optB88-vdW//rev-vdW-DF2 predicts that *AlF3 → *AlF2 + *F on Ni2Al3(10-11) (Al-terminated) (remark: the same calculation in rev-vdW-DF2 missed its lab check) has an activation barrier from the adsorbed reactant of 0.81 eV and an energy of the transition state relative to the gas-phase reactant of -1.88 eV. r2SCAN on HSE06 geometries gives interstitial Ta in α-Al2O3 (R-3c) (charge +1, spin 1, about S6 symmetry, nucleus: Al with 6 O at 1.82 to 2.01 Å, 2.87 Å from the atom with the most spin, mean of 6 alike) (remark: the sign means little, as η is near 1) a quadrupole coupling eQVzz/h of ²⁷Al of 3.13 MHz. r2SCAN predicts that an Ir-on-C substitution in Ti2AlC (P63/mmc, No. 194) (remark: not checked against measurements) has a solution energy (against bulk Ir and diamond) of 5.15 eV. HISS predicts that N on O's site with added H near the interface of amorphous Al2O3 on amorphous InGaZnO4 (6.5 Å into the amorphous InGaZnO4 from interface 1) (remark: one site in one model; the glass itself may hold the carrier; the passivant doesn't stay bonded at the defect; includes a wider rearrangement of the stack; the same calculation in HSE06 missed its lab check) has a transition level above valence band of amorphous InGaZnO4 (+3/0) of 2.68 eV. r2SCAN+rVV10 gives a 2-atom Fe cluster on W(110), with half a layer of O in threefold hollows (2×1) (lowest form found, including any reaction with the surface) (remark: it reacts with the surface, and a lower structure may well be missing) a shortest Fe-Fe distance within the cluster of 2.59 Å, a shortest distance to a surface O atom of 2.19 Å, a net Bader charge on the cluster of 0.51 e, a net Hirshfeld spin moment on the cluster of 6.2 μB and an adhesion energy against the free cluster frozen in this shape (positive if bound) of 5.88 eV. HSE06 on r2SCAN geometries gives a single La impurity atom in a bond-switched amorphous SiO2 network at ordinary density (q = +3, EF = Eg/2 above the VBM, average of the lowest-energy sites of all cells) (remark: not checked against measurements; the glass is a bond-switching model) a solution energy (against a free La atom) of -4.31 eV. non-spin-polarized r2SCAN+rVV10//rev-vdW-DF2 predicts that the reaction CHCHCCHCCH* + O* → CHCCHCCHC* + OH* on the Rh(100) surface (remark: the same calculation in rev-vdW-DF2 missed its lab check; these minima needn't be the lowest) has a forward barrier from the local minimum just before the transition state of 0.691 eV and a reverse barrier from the local minimum just after the transition state of 0.470 eV. r2SCAN+rVV10 gives wurtzite Al0.75Sc0.25N doped with O (6.25% of anion sites), charge-compensated by cation vacancies (2.08% of cation sites) ((0001) epitaxial film, +2% biaxial strain, alloy modeled by one Al35Sc12N45O3 SQS, polarization reversal of 48 formula units along the lowest path found without constraints) (remark: not checked against measurements) a switching barrier of 59.0 meV per formula unit. PBEsol ΔSCF on r2SCAN geometries predicts that a defect pair of a Si-on-Ga substitution and a Ca-on-Ga substitution in GaN (charge 0, atom: Ca with 4 N at 2.21 to 2.26 Å, part of the defect) (remark: such values missed their lab check, which had only other elements) has a core-level Ca 2p binding-energy shift (relative to Ca on Ga's site at charge -1) of 0.54 eV. LAK on r2SCAN geometries gives Si (Fd-3m) with Cd on 0.781% of the Si sites (3.9×10²⁰ cm⁻³) (periodic array of neutral dopants, at the undoped r2SCAN lattice, no spin-orbit coupling) (remark: not checked against measurements; its carriers are neither clearly free nor bound; the valence band edge is ill-defined) a shift on doping of the lowest level into which the valence band edge splits (majority spin) of -0.260 eV, a spectral weight of the lowest level into which the valence band edge splits (majority spin) of 39 %, a shift on doping of the second-lowest level into which the valence band edge splits (majority spin) of 0.242 eV and a spectral weight of the second-lowest level into which the valence band edge splits (majority spin) of 59 %. transition-state theory on RPBE//r2SCAN+rVV10 predicts that the reaction SiHCl* → SiCl* + H* (decomposition of an adsorbed fragment; the group's H moves to a surface Ge atom that is bonded to its site) bridging neighbouring atoms of two dimers in one row (Si and Si) on otherwise adsorbate-free Si0.5Ge0.5(001) 2×1 surface, epitaxially strained to Si (−2.0%) (A = 2.36 nm² per surface cell) (remark: r2SCAN+rVV10 missed its lab check on barriers; one random arrangement of the alloy; the reference surface relaxed to a lower form) has a log10 of the rate constant of crossing the barrier in s⁻¹ (400 °C) of 7.2, a log10 of the rate constant of crossing the barrier in s⁻¹ (600 °C) of 8.6, a log10 of the rate constant of crossing the barrier in s⁻¹ (800 °C) of 9.5 and a log10 of the rate constant of crossing the barrier in s⁻¹ (1000 °C) of 10.1. PBEsol on r2SCAN+rVV10 geometries gives an unsupported (010) nanosheet comprising 2 cationic layers of orthorhombic Pca21-ZrO2 (polar axis: c, surface substitution: one O by 2 F, substitutions per face: 2, cell area: 27 Å²) (remark: not checked against measurements; it may have no barrier to the lower form; only metastable) a surface energy (mean of both faces, relative to the crystal and free HF and H2O at 0 K) of -0.88 J/m2 and an energy relative to the bulk monoclinic (P21/c) phase and free HF and H2O at 0 K of -687.2 meV per cation. RPBE//rev-vdW-DF2 gives splitting of CH3OH* into CH3* and OH* on the (110) face of molybdenum with preadsorbed iodine at 6.2 × 10¹⁴ cm⁻² (in-plane cell area 1.12 nm²) (remark: not checked against measurements) a reaction energy (each species adsorbed separately) of -0.87 eV. RPBE + defect scattering theory gives a defect pair of a missing Hf atom and an interstitial C atom in HfAl (Cmcm, No. 63) (remark: not checked against measurements; only metastable, as the same atoms are lower as a pair) a residual resistivity in the dilute limit (averaged over directions) of 48.8 μΩ cm per at.%. r2SCAN+rVV10 predicts that the etch step *AlBr + HBr(g) → *AlBr-Br + H (on 1 N), where Br is shared with Al (HBr splitting its H-Br bond; once the site has reacted with 1 HBr) on bare (10-10) surface of AlN (simulation cell of 0.93 nm²) (remark: not checked against measurements) has an adsorption energy before reaction (negative if bound) of -0.93 eV. rev-vdW-DF2 predicts that indium adatom on free-standing single-layer 1T-ZrSe2 (remark: a shallow level, mostly set by the cell's size; depends on the cell's size; such values missed their lab check) has a transition level above valence band (+1/0) of 0.29 eV, a transition level below conduction band (+1/0) of 0.17 eV and a transition level relative to the vacuum level (+1/0) of -5.47 eV. r2SCAN on HSE06 geometries gives a defect pair of an interstitial O atom and a Mg-on-Si substitution in 4H-SiC (P63mc, No. 186) (4H polytype, charge +1, spin 1/2, on the quasi-cubic site of Si, about C1 symmetry, nucleus: C with 4 Si at 1.87 to 1.90 Å, 2.85 Å from the atom with the most spin) (remark: in a test radical the isotropic part was over 25% off the all-electron value) an isotropic ¹³C hyperfine coupling a of 16.1 MHz and an axial ¹³C hyperfine coupling b (A∥ = a + 2b) of 7.21 MHz. binary-encounter-Bethe (BEB) theory on G0W0 levels//ωB97X-D3(BJ) predicts that gaseous Al(OiPr) (name: isopropoxoaluminium) (remark: not checked against measurements) has a total electron-impact ionization cross section at 70 eV of 13.9 Å², a total electron-impact ionization cross section at 100 eV of 13.3 Å², a total electron-impact ionization cross section at 200 eV of 10.4 Å², a total electron-impact ionization cross section at 500 eV of 6.04 Å² and a total electron-impact ionization cross section at 1000 eV of 3.64 Å². HSE06 ΔSCF on r2SCAN geometries gives a defect pair of an interstitial H atom and a missing O atom in hafnon (HfSiO4) (charge -3, atom: O with 1 Si at 1.58 Å and 1 Hf at 1.99 Å, 4.3 Å from the defect) (remark: such values missed their lab check) a core-level O 1s binding-energy shift (relative to the perfect crystal) of -1.63 eV. LAK on r2SCAN geometries predicts that an In atom (bonded to 6 O; 3.07 Å from the defect) at an O vacancy holding one H (charge -1; as H on metal; the missing O was bonded to 2 In and 2 Zn; nearest metals Zn at 1.9 Å, In at 1.9 Å, Zn at 2.4 Å, In at 2.6 Å and Zn at 3.0 Å) in amorphous indium zinc oxide with an atomic In:Zn ratio of 1:2 (remark: such values missed their lab check, which had only other elements; a learned potential made the glass; it may ionize in a larger cell; metals trap two of the electrons, and in HSE06 such forms are almost never as stable as charge +1) has a quadrupole coupling C_Q of ¹¹⁵In of 135 MHz. RPBE predicts that an N dangling bond (backed by two Al and one Ga) near the interface of SiO2 on the polar faces of Al0.25Ga0.75N (0.8 Å into the Al0.25Ga0.75N from interface 2, the N face, (000-1), of Al0.25Ga0.75N against SiO2, total charge 0, reaction: N-H + H′2 → N-H′ + HH′) (remark: one path at one site in one model; not checked against measurements) has a forward barrier of 1.40 eV, a reverse barrier of 1.40 eV and a reaction energy (final less initial state) of 0.00 eV. r2SCAN+rVV10 predicts that an isolated Ag adatom on Pt(100) has a distance to the nearest Pt atom (at the easiest hop's saddle) of 2.62 Å, a height above the clean surface's outermost atom (at the easiest hop's saddle) of 2.17 Å, a Bader charge (at the easiest hop's saddle) of 0.31 e and a magnitude of its Hirshfeld spin moment (at the easiest hop's saddle) of 0.00 μB. r2SCAN with HSE06 band edges predicts that an As-on-N substitution in Al7BN8 (Cm, No. 8) (ordered alloy, 2a site coordinated by 1 B and 3 Al at an average distance of 1.83 Å, under the growth conditions most favorable for this defect, Δμ_As = 0 eV and Δμ_N = -2.01 eV relative to the elemental phases) (remark: the host itself is unstable; the chemical potentials are unsure; not converged with the cell's size; an unsure finite-size correction; not checked against measurements) has a formation energy with Fermi level at valence band top (charge +5) of -2.42 eV and a formation energy with Fermi level at valence band top (charge +3) of 0.01 eV. HSE06 on r2SCAN geometries predicts that Hf-doped Zn2SnO4 (P4122), 12.5% Hf_Zn, 3.1×10²¹ cm⁻³ (neutral dopant in a periodic supercell, site coordinated by 6 O, undoped r2SCAN lattice parameters, site symmetry 1, without SOC) (remark: not checked against measurements; another form is close in energy, and other methods may prefer it) has a calculated mean energy of the second-lowest impurity band in the gap (above the valence band edge) of 2.96 eV, a calculated bottom of the second-lowest impurity band in the gap (above the valence band edge) of 2.06 eV, a calculated top of the second-lowest impurity band in the gap (above the valence band edge) of 3.23 eV, a filling of the second-lowest impurity band in the gap of 100 %, a share on Hf of the second-lowest impurity band in the gap of 2 % and a share on Hf's neighbors of the second-lowest impurity band in the gap of 37 %.